Simulation summary

Zr6O2N in P-31m by r2SCAN meta-GGA → formation energy from the elements -1.77 eV/atom
body-centered cubic W by r2SCAN meta-GGA → incompressibility 322 GPa; vs experimental value: bulk modulus 311 GPa (bcc)
Cu16Zn8CoSn7Se24S8 in P1, triclinic by HSE06 hybrid DFT → theoretical VBM–CBM gap 0.00 eV
YCoSi2 in Cmcm, orthorhombic, (001) slab, no spin by r2SCAN meta-GGA → surface energy γ 1.57 J m⁻²
TaPt6Zn in P4/mmm, tetragonal by r2SCAN meta-GGA → modulus of rigidity (G) 102 GPa, elastic modulus (E) 271 GPa
BiScO4 in P2/c, (100) surface, atoms: as cut by r2SCAN meta-GGA → semilocal ionization energy 5.46 eV, electron affinity E_ea calculated with a semilocal XC functional 3.90 eV
Cu2GeSe3 in Cc, (001) surface by r2SCAN meta-GGA → surface energy γ 0.35 J m⁻²
PrInO3 in Pnma by HSE06 hybrid DFT → density 7.31 g cm⁻³, ΔE vs. competing phases 7 meV per atom